r²SCAN gives SrCo2Ga [Pmmn] a ρ of 5.640 g/cm^3, an average nearest-neighbor distance of 2.515 Å, a lattice constant a of 4.163 Å, a b lattice parameter of 6.708 Å, a unit-cell edge length c of 5.802 Å and an average distance d_avg from Co to the 6 nearest atoms of 2.415 Å.

HSE06 gives hafnium zirconate (HfZrO4) [P2_1] (periodic 2/2 multilayer) a ρ of 8.234 g/cm^3, an average nearest-neighbor distance of 2.070 Å, a lattice constant a of 5.182 Å, a b lattice parameter of 3.761 Å, a unit-cell edge length c of 6.906 Å and a lattice angle β of the conventional cell of 90.01 °.

r²SCAN gives MoWN2 [P-6m2] (periodic 2/2 multilayer) a ρ of 12.52 g/cm^3, an average nearest-neighbor distance of 2.164 Å, a lattice constant a of 2.865 Å, a unit-cell edge length c of 11.49 Å, an average distance d_avg from W to the 6 nearest atoms of 2.171 Å and an average distance d_avg from Mo to the 6 nearest atoms of 2.211 Å.

r2SCAN+rVV10 predicts that ZrWSe4 [R3m] (1 + 1 superlattice) has a ρ of 7.180 g/cm^3, an average nearest-neighbor distance of 2.615 Å, a lattice constant a of 3.491 Å, a unit-cell edge length c of 38.85 Å, an average distance d_avg from Zr to the 6 nearest atoms of 2.658 Å and an average distance d_avg from W to the 6 nearest atoms of 2.573 Å.

HSE06 gives B2AsP [P-4m2] (periodic 4/4 multilayer) a ρ of 4.225 g/cm^3, an average nearest-neighbor distance of 2.006 Å, a lattice constant a of 3.284 Å, a unit-cell edge length c of 18.59 Å, an average distance d_avg from P to the 4 nearest atoms of 1.983 Å and an average distance d_avg from As to the 4 nearest atoms of 2.040 Å.

r²SCAN predicts that Ni2BC [C2/m] (periodic 2/2 multilayer) has a ρ of 7.186 g/cm^3, an average nearest-neighbor distance of 1.770 Å, a lattice constant a of 7.180 Å, a b lattice parameter of 3.224 Å, a unit-cell edge length c of 5.616 Å and a lattice angle β of the conventional cell of 94.54 °.

HSE06 gives SnPbSb2O4ICl [Cm] (periodic 2/2 multilayer) a ρ of 6.265 g/cm^3, an average nearest-neighbor distance of 2.386 Å, a lattice constant a of 13.79 Å, a b lattice parameter of 5.612 Å, a unit-cell edge length c of 10.90 Å and a lattice angle β of the conventional cell of 90.51 °.

r²SCAN gives Ru3As2 [P-3m1] a ρ of 9.846 g/cm^3, an average nearest-neighbor distance of 2.420 Å, a lattice constant a of 3.959 Å, a unit-cell edge length c of 5.630 Å and an average distance d_avg from As to the 7 nearest atoms of 2.488 Å.

PBEsol gives CrFePt6 [Pmma] (periodic 2/2 multilayer) a ρ of 18.44 g/cm^3, an average nearest-neighbor distance of 2.721 Å, a lattice constant a of 5.456 Å, a b lattice parameter of 3.861 Å, a unit-cell edge length c of 10.93 Å and an average distance d_avg from Cr to the 12 nearest atoms of 2.734 Å.

As measured, Cu3FeS4 (idaite) has a density of 4.2 g/cm³ (specific gravity). PBEsol gives Cu3FeS4 [P-43m] a ρ of 4.282 g/cm^3, an average nearest-neighbor distance of 2.224 Å, a lattice constant a of 5.257 Å and an average distance d_avg from S to the 4 nearest atoms of 2.242 Å.

r²SCAN predicts that Sr2La2LiCuS2Te4 [C2/m] (periodic 2/2 multilayer) has a ρ of 5.228 g/cm^3, an average nearest-neighbor distance of 2.751 Å, a lattice constant a of 14.41 Å, a b lattice parameter of 4.404 Å, a unit-cell edge length c of 21.99 Å and a lattice angle β of the conventional cell of 90.11 °.

r²SCAN gives Sc2Rh4Ni2BC [P4/mmm] (periodic 1/1 multilayer) a ρ of 8.230 g/cm^3, an average nearest-neighbor distance of 2.137 Å, a lattice constant a of 4.092 Å, a unit-cell edge length c of 7.732 Å, an average distance d_avg from B to the 6 nearest atoms of 2.026 Å and an average distance d_avg from C to the 6 nearest atoms of 1.990 Å.

r²SCAN predicts that Zn2Sn2Ge2P2BiAs [P1] (2 + 2 superlattice) has a ρ of 6.095 g/cm^3, an average nearest-neighbor distance of 2.485 Å, a lattice constant a of 4.066 Å, a b lattice parameter of 6.375 Å, a unit-cell edge length c of 18.12 Å and an average distance d_avg from As to the 4 nearest atoms of 2.604 Å.

r2SCAN+D3(BJ) predicts that WNbSe2S2 [P-6m2] (2 + 2 superlattice) has a ρ of 6.940 g/cm^3, an average nearest-neighbor distance of 2.500 Å, a lattice constant a of 3.315 Å, a unit-cell edge length c of 12.54 Å, an average distance d_avg from S to the 3 nearest atoms of 2.467 Å and an average distance d_avg from Se to the 3 nearest atoms of 2.533 Å.

r²SCAN gives Nb4Se3S3 [P-1] (periodic 2/2 multilayer) a ρ of 5.987 g/cm^3, an average nearest-neighbor distance of 2.486 Å, a lattice constant a of 6.376 Å, a b lattice parameter of 6.900 Å, a unit-cell edge length c of 9.129 Å and an average distance d_avg from Se to the 3 nearest atoms of 2.641 Å.

r2SCAN+rVV10 predicts that Sn2Zn2TeSSe2 [P3m1] (periodic 1/1 multilayer) has a ρ of 5.151 g/cm^3, an average nearest-neighbor distance of 2.568 Å, a lattice constant a of 3.994 Å, a unit-cell edge length c of 16.00 Å, an average distance d_avg from S to the 3 nearest atoms of 2.331 Å and an average distance d_avg from Te to the 3 nearest atoms of 2.512 Å.